Simulation summary

PBEsol on HSE06 geometries run on wurtzite aluminum nitride (P6_3mc, hexagonal), Al self-interstitial, charge 0, spin 1/2, about Cs symmetry, nucleus: Al with 3 N at 1.89 to 1.94 Å and 1 Al at 2.30 Å, with the most spin (remark: the isotropic part lacks core polarization) finished: isotropic ²⁷Al hyperfine coupling a = 141 MHz, axial ²⁷Al hyperfine coupling b (A∥ = a + 2b) = 12.0 MHz